Simulation summary

1. In2CS (No. 115): r²SCAN average electron effective mass 0.07 m0
2. Ge6SiC (No. 156), biaxial ε∥ = -2.4%, (0001) plane: r²SCAN calculated band gap 0.00 eV
3. Sb3Se4 (No. 176): PET-OMat-S (machine-learned potential) formation energy from the elements -0.10 eV per atom
4. ZnN4H8Cl2 (No. 12): SOGGA11 (remark: doubtful: it relaxed to a cell whose proportions differ from the given one's by over 8%) optical transition energy (median) 10.55 eV
5. Fe3PtNi4 (No. 47), +0.5% axial strain in the [100] direction: GGA-PBEsol magnetic moment per atom 1.37 Bohr magnetons per atom
6. CaCu3Si2 (No. 12): BEEF-vdW calculated band gap 0.00 eV
7. ordered In0.75Ga0.25Se (No. 160), biaxial ε∥ = +1%, (0001) plane: r²SCAN+D3(BJ) volume 28.6 Å3/atom
8. AuAg (No. 11): r²SCAN N(E) within ~0.2 eV of EF 0.242 states/eV per atom
9. AgZn5 (No. 123): PET-OMAD-S (machine-learned potential) lowest zone-centre optic mode frequency (negative when imaginary) 51.60 cm^-1
10. SrAg2GeS3Se (P2): GGA-PBEsol formation energy from the elements -0.73 eV per atom
11. ordered Cd0.75Hg0.25Se (No. 6): PBE0 calculated band gap 1.76 eV
12. Ba4Co2AuZn (No. 187), at the lattice parameters of Ba4Rh2AuZn: HSE N(E) within ~0.2 eV of EF 0.786 states/eV per atom, spin polarization around the Fermi energy -24.90 %, largest atomic spin magnetic moment 2.297 μB
13. CrRh6Sn (No. 123): PET-OMat-S (machine-learned potential) volume 14.4 Å3/atom
14. In2BiSe (R-3m): HSE (remark: doubtful) N(E) within ~0.2 eV of EF 0.311 states/eV per atom
15. ordered Co2Si0.5Ge0.5 (No. 26): WC (remark: doubtful: it includes the strain energy of another functional's geometry) formation energy from the elements -0.34 eV per atom
16. Mo2VReTe8 (No. 44): MS-PBEl (remark: doubtful: it includes the strain energy of another functional's geometry) formation energy from the elements -0.23 eV per atom
17. In3PAsSb (No. 6), biaxial ε∥ = -2%, (001) plane: LDA E_strain 8.721 meV per atom, average in-plane stress (tensile positive) -2.501 GPa
18. Hf2ZrSnS8 (P1), at 1.5 GPa: mTASK calculated band gap 1.39 eV
19. D022 VPt3, FM spin arrangement: WC N(E) within ~0.4 eV of EF 0.940 states/eV per atom, spin polarization around the Fermi energy 18.19 %, largest atomic spin magnetic moment 0.490 μB; vs lab value: VPt3 (phase not stated): ordered moment 1 μB (for V, 1.7 K, atomically ordered)
20. V2Si2O7 (No. 227): PET-OMat-S (machine-learned potential) lowest zone-centre optic mode frequency (negative when imaginary) 108.0 cm^-1
21. SbP5 (No. 8), biaxial ε∥ = -1.5%, (001) plane: r²SCAN+D3(BJ) unit-cell edge length a 12.94 Å, b 3.434 Å, c 5.627 Å, theoretical density 3.819 g cm⁻³, mean nearest-neighbour distance 2.285 Å, shortest bond length from Sb to its first coordination sphere 2.518 Å
22. ZrAgZn2 (No. 225): GGA-PBEsol (remark: without LO-TO splitting) maximum zone-center phonon frequency (no LO-TO splitting) 215 cm^-1
23. A15-type V3Ge, strained +2.25% in shear between [001] and [110]: HSE N(E) within ~0.2 eV of EF 0.950 states/eV per atom, E_strain -0.030 meV per atom, shear component of the stress tensor 0.877 GPa
24. K2Ge2Se5 (No. 14): HSE average electron effective mass 0.39 m0